DFT results

formula & space group & functional & elastic constant C33 [GPa] & elastic constant C44 [GPa] & Poisson's ratio (Hill average) \\
\hline
CuGaSTe & P-3m1 & rVV10 & 51.96 & 4.04 & 0.399 \\